Computed values

According to r2SCAN ΔSCF on r2SCAN+rVV10 geometries, a surface Ru atom (bonded to H, 6 Al and 4 Ru; level with the adsorbate-free surface's top heavy atom; one of 2 alike) beside reacted H2S (split into S (on Al and Ru) and 2 × H (on Ru)) on clean RuAl(110) (at a coverage of 1.00/nm²) (remark: its lab check passed, but had no case like this; its calibration, in a metal, may not carry over; other products may be lower) has a Ru 3d5/2 core-level binding energy relative to EF (calibrated against one experimental peak) of 278.65 eV.